Computed values

Crystal	Symmetry	Method	net spin moment [μ_B/atom]
Th2Zr3Ge4	P21/c	r2SCAN	0.00
CuNb2	Fmmm	PBEsol	0.00
ThK4O4	C2/m	r2SCAN+rVV10	0.00
Sr3Zr4GeAs8O32	Cm	r2SCANh	0.00